compound; symmetry; functional; remark; top optical phonon [cm-1]
LiNbOsGe; F-43m, #216; DFT (PBEsol); without LO-TO splitting; 430